First-principles data

Calculations on LaPtSn (#216) with DFT-LDA (remark: doubtful: it includes the strain energy of another functional's geometry) yield an E_form of -0.91 eV/atom.